Computed values

When the recoil ejection of C from the surface of freestanding graphene (outermost C, 3-fold C-C bonded to the surface, knocked at 25° to the outward normal with a random open azimuth, 22.07 eV recoil, single trajectory, 3.91 nm² slab cell, 0 K) is calculated with r²SCAN molecular dynamics, the m(C) within the atomic spheres at t = 3.43 fs is 0.00 μB, the m(C) within the atomic spheres at t = 6.77 fs is 0.00 μB, the m(C) within the atomic spheres at t = 10.79 fs is 0.25 μB, the m(C) within the atomic spheres at t = 14.86 fs is 0.50 μB, the m(C) within the atomic spheres at t = 20.75 fs is 0.76 μB and the m(C) within the atomic spheres at t = 27.84 fs is 0.92 μB.